Calculated properties

Al3Sc [Pm-3m], Re dissolved, element-rich limits at μ_i = μ_i(pure element) or where a vacancy formation energy reaches zero, other compounds neglected by DFT (r2SCAN) (remark: this method missed its lab check) → Q (V_Al mechanism, equilibrium, Al-rich, from the most stable site) 3.93 eV, Q (V_Al mechanism, equilibrium, Sc-rich, from the most stable site) 3.28 eV
NbAl3 [I4/mmm], dissolved Ru, rich limits set by the pure elements or spontaneous vacancies, ignoring other compounds by DFT (r2SCAN) (remark: this method missed its lab check; this route is in doubt) → Q (V_Al mechanism, equilibrium, Nb-rich, from the most stable site) 2.87 eV, Q (V_Al mechanism, equilibrium, Al-rich, from the most stable site) 6.08 eV
TiAl3 [I4/mmm], Sb dissolved, element-rich limits at μ_i = μ_i(pure element) or where a vacancy formation energy reaches zero, other compounds neglected by PBEsol on r2SCAN geometries (remark: the same calculation in r2SCAN missed its lab check; this route is in doubt) → Q (V_Al mechanism, equilibrium, Ti-rich, from the most stable site) 2.52 eV, Q (V_Al mechanism, equilibrium, Al-rich, from the most stable site) 3.06 eV
OsAl [Pm-3m], Rh dissolved, element-rich limits at μ_i = μ_i(pure element) or where a vacancy formation energy reaches zero, other compounds neglected by RPBE on r2SCAN geometries (remark: the same calculation in r2SCAN missed its lab check; this route is in doubt) → Q (V_Al mechanism, equilibrium, Os-rich, from the most stable site) 7.93 eV, Q (V_Al mechanism, equilibrium, Al-rich, from the most stable site) 10.10 eV